DFT results

rVV10 gives Sn substituting for Ti in TiMnTe4 in P-3m1 (1 in 4) (remark: doubtful) a net spin moment of the cell of 12.01 μB.
HSE06 gives the (110) surface of monoclinic gadolinium pyrogermanate (Gd2Ge2O7) in C2/m (slab thickness = 16.6 Å) an ionization energy of 7.42 eV.
PBEsol gives tetragonal FeGaAl in I4mm a lowest optical phonon at the zone centre (negative if imaginary) of 215.9 cm⁻¹.
PBEsol gives tetragonal Ni4AgAl5 in P4/mmm a volume of 12.6 Å³/atom.
r²SCAN predicts that a neutral lanthanum antisite on the platinum site (La_{Pt}) (site 1 of 3) in tetragonal La2Pt4SnSi3 in P-4m2 (simulation box of 30 atoms) has a density of states within about 0.4 eV of the Fermi level of 0.433 states/eV per atom.
HSE06 gives Pb substituting for Ge in stannite Cu2CdGeSe4 in I-42m (1 in 8) (remark: doubtful: it includes the strain energy of another functional's geometry) a substitution energy of 0.71 eV.
PBEsol predicts that orthorhombic La3YBi2Sb2 in Cmmm has a formation energy of -1.12 eV/atom.
HSE06 gives monoclinic Mg2CdHgSe4(010) surface in Cm (slab thickness = 8.6 Å) a mean distance to the nearest neighbour of 2.551 Å, a distance between the film's outermost nuclei of 6.951 Å and a shortest distance between two atoms of 2.505 Å.
WC predicts that HfPdCu in I4mm has a density of states within about 0.2 eV of the Fermi level of 0.398 states/eV per atom and a mean Fermi velocity of 4.961 10⁵ m/s.
MACE-MPA-0 (machine-learned potential) gives a neutral arsenic antisite on the gallium site (As_{Ga}) in monoclinic InGa2AlAs4 in C2/m (32-atom host supercell, chemical potentials taken from the elemental phases) a formation energy of 0.41 eV.
HSE06 predicts that tetragonal Sc5SbTe4(001) surface in I4/m (slab thickness = 8.7 Å) has a work function of 3.15 eV.
vdW-DF-C09 gives a neutral selenium monovacancy (V_{Se}) in tetragonal SnGeSe4 in P-42c (24-atom host supercell, chemical potentials taken from the elemental phases) (remark: doubtful: it includes the strain energy of another functional's geometry) a formation energy of 1.19 eV.
LDA predicts that a neutral sodium antisite on the thallium site (Na_{Tl}) in monoclinic NaTlS3 in Cm (30-atom host supercell, chemical potentials taken from the elemental phases) (remark: doubtful: it includes the strain energy of another functional's geometry) has a formation energy of -1.15 eV.
rev-vdW-DF2 gives monoclinic PbGeSe3 in P2/m a formation energy of -0.22 eV/atom.
r²SCAN predicts that hexagonal Sc2Ni3Si in P6_3/mmc has a lattice constant a of 4.972 Å, a lattice constant c of 7.666 Å, a density of 5.951 g/cm³, a mean distance to the nearest neighbour of 2.520 Å and a mean distance from Si to its 6 nearest neighbours of 2.399 Å.
r²SCAN predicts that a neutral palladium antisite on the yttrium site (Pd_{Y}) in trigonal Y3PdAl5 in P31m (simulation box of 27 atoms) has a density of states within about 0.4 eV of the Fermi level of 0.418 states/eV per atom.